Formula & System & Method & Remark & Impurity segregation energy from the most stable site in the molybdenum bulk (negative if the impurity is bound) [eV] \\
\hline
interstitial carbon in the asymmetric Σ75 52.2° grain boundary (3 -4 0)/(2 -11 10) of body-centred cubic molybdenum & MLIP stability rank 26/140 (rank 1 most stable), solute coverage 0.67 atoms/nm² & RPBE & not checked against measurements & -1.44 \\